| formula | case | functional | remark | result |
|---|---|---|---|---|
| amorphous Ga-Zn oxide (Ga:Zn = 5:1) | Ga atom (bonded to 4 O at 1.83 to 1.86 Å), defect-free, quenched sample 4 | HSE06 on r²SCAN geometries | such values missed their lab check; a learned potential made the glass | nuclear quadrupole coupling constant C_Q of ⁷¹Ga 9.5 MHz |
| GaN with dual cation substitution by Be (25%) and Si (25%) in the layered-hexagonal (h-BN-type) phase, layers held planar | zero stress, one Ga24Be12Si12N48 special quasirandom structure (SQS) | PBEsol | not checked against measurements | ΔE relative to wurtzite 455.1 meV per formula unit |